r2SCAN predicts that a Ga atom (with a share of the trapped electrons; neighbours O at 1.88, 1.89 and 2.01 Å; nearest metal Zn at 2.39 Å; 3.34 Å from the defect) at interstitial H (charge -1; as a hydroxyl; nearest metals Ga at 2.5 Å, Zn at 2.6 Å, Ga at 2.7 Å, Zn at 2.7 Å and Zn at 2.9 Å) in amorphous GaZnO_x (Ga/Zn = 2/1) (remark: not checked against measurements; a learned potential made the glass; metals trap two of the electrons; includes a lasting rearrangement of the glass; without the cell's charged background, about 0.2 eV higher per unit of positive charge; with the core hole its sign may differ) has an initial-state Ga 1s core-level binding energy shift relative to the Ga average in the defect-free film of -0.42 eV and an initial-state chemical shift of the Ga 1s XPS binding energy from the same atom's defect-free value of 0.05 eV.
HSE06 predicts that an unsaturated Ge bond with Ge_2Si back-bonds near the SiO₂/Si₀.₂₅Ge₀.₇₅(001) interface, Si₀.₂₅Ge₀.₇₅ being strain-free (0.5 Å into the Si0.25Ge0.75 from interface 2, total charge 0, reaction: Ge-H + H2O → Ge-OH + H2) (remark: one path at one site in one model; the products have a lower arrangement; not checked against measurements) has a reverse energy barrier of 0.95 eV and a reaction energy of 1.04 eV.
r2SCAN gives an O atom (bonded to 2 Ga and 1 Zn; 2.96 Å from the defect) at an O vacancy holding two H (charge +2; as one H on metal and a hydroxyl; the missing O was bonded to 2 Ga and 1 Zn; nearest metals Ga at 1.7 Å, Zn at 2.0 Å, Ga at 2.9 Å, Zn at 3.0 Å and Ga at 3.3 Å) in amorphous Ga-Zn oxide (Ga:Zn = 1:5) (remark: not checked against measurements; a learned potential made the glass; without the cell's charged background, about 0.2 eV higher per unit of positive charge; with the core hole its sign may differ) an initial-state O 1s core-level binding energy shift relative to the O average in the defect-free film of 0.66 eV and an initial-state chemical shift of the O 1s XPS binding energy from the same atom's defect-free value of 0.34 eV.
PBEsol on HSE06 geometries predicts that Al on In's site next to N on O's site in bixbyite In2O3 (space group Ia-3) (charge +2, spin 1/2, on the In site with 6 O at a mean 2.19 Å, about C1 symmetry, nucleus: In with 5 O at 2.10 to 2.17 Å, 3.04 Å from the atom with the most spin) has a quadrupolar coupling constant CQ of ¹¹⁵In of 312 MHz and a ∫(ρ↑ − ρ↓) dV over the atom's Voronoi cell of 0.014 electrons.
PBEsol on r2SCAN geometries predicts that Be diffusing by the vacancy mechanism in TiSi₂ (titanium silicide) (space group Cmcm) (on the Si site, paired with a V_Si, axes a < c < b) (remark: not checked against measurements) has a solute–vacancy binding energy (positive = attractive) of -0.21 eV.
r2SCAN+rVV10 predicts that cobalt cluster (3 atoms) on SiO₂ (α-cristobalite, (101) surface, 4.9 Si-H per nm²) (non-reacted adsorption configuration) (remark: this method missed its lab check; rests on an intact structure that is metastable against reacting with the surface; the flat form may be barely stable, or a saddle; the heaped form may be barely stable, or a saddle) has an energy of the heaped or upright form relative to the flat-lying form of 0.82 eV.
HSE06 predicts that the nitrogen vacancy with an added hydrogen atom near the interface of Al₂O₃ deposited on GaN(0001) (N-face GaN(000-1)/Al₂O₃, interface no. 2, 0.9 Å on the GaN side) (remark: one site in one model; the passivant doesn't stay bonded at the defect; an unsure charge correction; not checked against measurements) has an E_bind of H (isolated-atom reference, positive = stable against loss of the atom), same charge +2 with and without the atom of 3.59 eV.
r2SCAN+rVV10 predicts that 2H-WS2 (P63/mmc) with Fe on 4.17% of the W sites (7.7×10²⁰ cm⁻³) (bulk layered crystal, periodic array of neutral dopants, at the undoped r2SCAN+rVV10 lattice, lowest competing form, site symmetry m) (remark: not checked against measurements) has an energy relative to the preferred form with site symmetry -6m2 of 0.090 eV, a ⟨dNN⟩ around Fe of 2.373 Å, a min. NN distance of Fe of 2.294 Å, a largest distance from Fe to a nearest neighbor of 2.556 Å, a Fe off-center displacement of 0.21 Å and a total spin moment per impurity of 2 Bohr magnetons.
r2SCAN gives an In atom (bonded to 4 O; 3.51 Å from the defect) at interstitial H (charge -1; as a hydroxyl; nearest metals Zn at 2.4 Å, Ga at 2.5 Å, Ga at 2.5 Å, Ga at 2.6 Å and Zn at 3.3 Å) in a-In–Ga–Zn–O with cation ratio In:Ga:Zn = 2:1:3 (remark: such values missed their lab check, which had only other elements; a learned potential made the glass; metals trap two of the electrons, and in HSE06 such forms are almost never as stable as charge +1; includes a lasting rearrangement of the glass; the sign means little, as η is near 1) a ¹¹⁵In C_Q of 309 MHz and an asymmetry parameter η of the electric field gradient tensor of 0.97.
HSE06 at r2SCAN's lattice gives an O self-interstitial paired with an O self-interstitial in cubic Y₂O₃ (space group Ia-3) (charge -2, C1 symmetry, local vibrational mode: the 3rd highest of 4) (remark: its lab check passed, but had no case like this; may lie within the host's longitudinal optical band) a harmonic frequency of 639 cm⁻¹.
r2SCAN+rVV10 gives tetragonal Hf₀.₅Zr₀.₅O₂ in P42/nmc with Sr at 3.12% of the cation sites, compensating O vacancies at 1.56% and non-compensating O vacancies at 3.12% of the O sites (unstressed, disorder represented by a single Zr₁₆Hf₁₅SrO₆₁ quasirandom cell) (remark: the tetragonal cell is distorted, and is tetragonal only on average) an effective coordination number (ECN) of Sr of 7.5, a mean bond length at Sr sites of 2.511 Å, an effective coordination number (ECN) of Hf of 6.6, a mean bond length at Hf sites of 2.130 Å, an effective coordination number (ECN) of Zr of 6.4 and a mean bond length at Zr sites of 2.156 Å.
r2SCAN gives polar orthorhombic (Pca21) HfO2 with La on 12.5% of the cation sites and compensating vacancies on 3.12% of the O sites ((001) film at +2% biaxial strain, one quasi-random Hf28La4O62 cell, uniform polarization reversal with oxygen crossing the cation planes, through Pbcm) (remark: not checked against measurements; the polar phase is strongly distorted; includes an atom's hop to another site) a ferroelectric switching energy barrier of 184.7 meV per formula unit, a ΔE between final and initial polarization states, E_final − E_initial, with dopants kept on their original sites of 45.0 meV per formula unit and a switched charge density along c divided by two (Ps) of 79.4 μC/cm².
PW6B95-D3(BJ)//ωB97X-D3(BJ) gives the gas-phase oxygen transfer Ir(hfac)(CO) + N2O → IrO(hfac)(CO) + N2 (hfac: hexafluoroacetylacetonate) (remark: the same calculation in ωB97M-V missed its lab check on activation energies; strong spin-orbit coupling is left out; a far lower saddle may exist) a Δ‡H at 298 K (singlet PES, referenced to separated reactants) of -0.7 kJ mol⁻¹.
RPBE gives Cl on S's site next to interstitial H in 2H-WS2 (space group P63/mmc) (2H polytype, at the measured lattice, charge 0, Cs symmetry) a bond length r(H–W) in the defect centre of 1.633 Å.
harmonic transition-state theory on r2SCAN+rVV10//rev-vdW-DF2 predicts that Si₂H₆(a) → SiH₃SiH₂(a) + H(a) on the Mo(321) surface with a preadsorbed fluorine density of 10.8 atoms/nm² (slab cell with a surface area of 1.11 nm²) (remark: the same calculation in rev-vdW-DF2 missed its lab check on clean surfaces' barriers; an adsorbate has partly split; an adsorbed state may be short-lived; it may split as it lands; the saddle is mainly another motion than the bond's breaking) has a 200 °C forward rate constant, log10(k/s⁻¹) of 12.9, a 300 °C forward rate constant, log10(k/s⁻¹) of 13.0 and a 400 °C forward rate constant, log10(k/s⁻¹) of 13.0.
binary-encounter-Bethe (BEB) theory on Hartree-Fock orbitals with an ωB97M-V threshold predicts that gaseous Ni(OAc)2 (name: bis(acetato)nickel) (remark: not checked against measurements; a ground state's spin is unsure) has a total cross section for ionization by electron impact at 12 eV of 0.0354 Å², a total cross section for ionization by electron impact at 15 eV of 0.706 Å² and a total cross section for ionization by electron impact at 20 eV of 3.24 Å².